DFT results

formula	case	method	remark	ΔG⦵ at 25 °C [kJ/mol]
the aqueous conversion of [Hf(C2H4NO2)(OH)(H2O)4]²⁺ (pentagonal bipyramidal, singlet, ligand bound by 1 O on N and 1 carbonyl O, protonated at amide N) to [Hf(C2H4NO2)(OH)(H2O)5]²⁺ (dodecahedral, singlet, ligand bound by 1 O on N and 1 carbonyl O, protonated at amide N)	balanced by liquid water; ligand, in any protonation state: acetohydroxamate	ωB97M-V/SMD//B3LYP-D4 with no outer waters	not checked against measurements	14.9